Computed values

Q: What does r²SCAN+rVV10 give for a (010)-oriented VCr surface (Cmmm) (4.1 Å film)?
A: The density of states within about 0.2 eV of the Fermi level is 1.551 states/eV per atom.

Task: estimate the DFT-PBEsol result for CoPt4 (R-3m).
Answer: density of states within about 0.2 eV of the Fermi level 1.199 states/eV per atom, spin polarisation near the Fermi level -13.80 %, shear modulus (Hill average) 89.53 GPa, Young's modulus (Hill average) 242.1 GPa, elastic constant C11 454.0 GPa and elastic constant C12 205.5 GPa

Q: What does rMS-RPBEl give for a (001)-oriented Ca2W2N5 surface (C2/m) (11.4 Å film)?
A: The density of states within about 0.2 eV of the Fermi level is 0.239 states/eV per atom.

Task: estimate the DFT-HSE06 result for a (110)-oriented Zr6C3N2 surface (C2/m) (4.7 Å film).
Answer: density of states within about 0.2 eV of the Fermi level 0.463 states/eV per atom

Q: What does DFT-r2SCAN give for the (100) surface of La2Ni2Ga (Cmmm) (9.8 Å film)?
A: The density of states within about 0.2 eV of the Fermi level is 0.739 states/eV per atom.

Task: estimate the WC result for the (100) surface of NiCu3 (I4/mmm) (5.3 Å film).
Answer: density of states within about 0.2 eV of the Fermi level 0.717 states/eV per atom

Q: What does optPBE-vdW give for a (010)-oriented Mg2PtPd3 surface (Cmmm) (18.2 Å film)?
A: The density of states within about 0.2 eV of the Fermi level is 0.511 states/eV per atom.

Task: estimate the DFT-HSE06 result for a (100)-oriented CaAuCuGe2 surface (I-4m2) (4.2 Å film) (remark: doubtful).
Answer: density of states within about 0.2 eV of the Fermi level 0.306 states/eV per atom

Task: estimate the DFT-r2SCAN result for a (110)-oriented Zr2TaRh surface (P4/mmm) (9.3 Å film).
Answer: density of states within about 0.2 eV of the Fermi level 0.880 states/eV per atom

Q: What does DFT (LDA) give for a (10-10)-oriented WMoC surface (P-3m1) (10.5 Å film)?
A: The density of states within about 0.2 eV of the Fermi level is 0.647 states/eV per atom.

Task: estimate the r²SCAN+rVV10 result for FeCo5Ni2 (I4/mmm).
Answer: density of states within about 0.2 eV of the Fermi level 0.941 states/eV per atom, spin polarisation near the Fermi level -71.66 % and largest spin moment on one atom 2.900 μB

Q: What does v2-sregTM give for a (100)-oriented InSn3 surface (I4/mmm) (7.0 Å film) (remark: doubtful)?
A: The density of states within about 0.2 eV of the Fermi level is 0.661 states/eV per atom.

Task: estimate the DFT-HSE06 result for the (110) surface of TiPtCuAl (F-43m) (6.5 Å film).
Answer: density of states within about 0.2 eV of the Fermi level 0.421 states/eV per atom

Task: estimate the vdW-DF3-opt2 result for a (10-10)-oriented Pt2NiAl4 surface (R-3m) (4.8 Å film).
Answer: density of states within about 0.2 eV of the Fermi level 0.436 states/eV per atom

Task: estimate the DFT-r2SCAN result for a (101)-oriented HfTa4Nb5 surface (P4/mmm) (12.9 Å film).
Answer: density of states within about 0.2 eV of the Fermi level 1.131 states/eV per atom

Q: What does DFT (LDA) give for a (110)-oriented Sc5Co4Ga surface (P4/mmm) (8.8 Å film)?
A: The density of states within about 0.2 eV of the Fermi level is 0.842 states/eV per atom and the largest spin moment on one atom is 0.000 μB.